Calculated properties

Q: What does LAK on r²SCAN geometries give for an O atom (bonded to 4 In; 3.49 Å from the defect) at an O vacancy (charge +2; the missing O was bonded to 3 In; nearest metals In at 2.4 Å, In at 2.6 Å, In at 2.8 Å, In at 3.8 Å and In at 3.9 Å) in a-In2O3 (remark: such values missed their lab check; a learned potential made the glass)?
A: The ¹⁷O C_Q is -2.05 MHz.